Computed values

| crystal | space group | system | method | remark | incompressibility [GPa] | experiment |
|---|---|---|---|---|---|---|
| Li₂SiSe₃ | Cmc2₁ | - | PET-OMAD-S (machine-learned potential) | - | 31 | - |
| WRu₄ | I4/m | - | MACE-MPA-0 (machine-learned potential) | - | 329 | - |
| Sb6MoO12 | R-3 | - | DFT (PBEsol) | - | 35 | - |
| HfFe₄Cu | F-43m | - | HSE06 hybrid DFT | - | 125 | - |
| MgHf₂C | R3m | - | SevenNet-0 (machine-learned potential) | - | 91 | - |
| VMo₈ | I4/mmm | - | r2SCAN meta-GGA | - | 265 | - |
| InGa₅B₂Sb₈ | R3m | - | PET-OMat-S (machine-learned potential) | - | 50 | - |
| NbAuIn | P6₃/mmc | at the lattice parameters of NbAuAl | r2SCAN meta-GGA | - | 257 | - |
| HfWN | P4/nmm | - | DFT (PBEsol) | - | 288 | - |
| SnSi₃ | P-4m2 | - | r2SCAN meta-GGA | - | 78 | - |
| CaAgBi | P4/nmm | - | PET-OMat-S (machine-learned potential) | - | 39 | - |
| Sc₃Co₄Cu | R-3m | - | SevenNet-0 (machine-learned potential) | - | 169 | - |
| CuCo₅ | Cmmm | - | DFT (PBEsol) | - | 226 | - |
| palladium (Pd) | - | - | DFT-LDA | doubtful: the differences between the cells may be largely numerical noise or rounding | 226 | bulk modulus = 176 GPa (polycrystal) |
| Pb₂Sn₄Se₅Te | P3m1 | - | PET-OMAD-S (machine-learned potential) | - | 46 | - |
| In5AlAs4Sb2 | P3m1 | - | PET-OMAD-S (machine-learned potential) | - | 50 | - |
| ZrPdGe | P6₃mc | - | HSE06 hybrid DFT | - | 147 | - |
| ZrNiPdSi₂ | I-4m2 | - | SevenNet-0 (machine-learned potential) | - | 177 | - |
| Nb₅WCo₄ | P4/mmm | at the lattice parameters of Nb₅WMo₄ | DFT (PBEsol) | - | 130 | - |
| VRu3 | Pm-3m | - | PET-OMat-S (machine-learned potential) | - | 259 | - |
| In₃PAs₂ | I-4m2 | - | GFN1-xTB (tight binding) | - | 57 | - |
| Ag₂ScAlS₂Te₂ | C2 | - | PET-MAD-S 1.6 (machine-learned potential) | - | 48 | - |
| Sc3SnO2 | P63/mmc | - | SevenNet-l3i5 (machine-learned potential) | - | 120 | - |
| CaLi | Pm-3m | - | DFT-LDA | - | 18 | - |